Calculated properties

Crystal & Case & Method & Remark & log10 of the forward rate coefficient in s⁻¹ at 200 °C & log10 of the forward rate coefficient in s⁻¹ at 300 °C & log10 of the forward rate coefficient in s⁻¹ at 400 °C & log10(s$_{r}$) at 300 °C, with s$_{r}$ the reactive sticking coefficient without blocking by the layer \\
\hline
the reaction Ru(chd)(CO)3* → Ru(chd)(CO)2* + CO* on Ru(0001) precovered with 3.8 NH per nm² & 1.59 nm² cell, chd: 1,3-cyclohexadiene & harmonic transition-state theory on RPBE//rev-vdW-DF2 & may be too fast, as any rise to the separated fragments isn't counted & 12.8 & 12.9 & 12.9 & -2.9 \\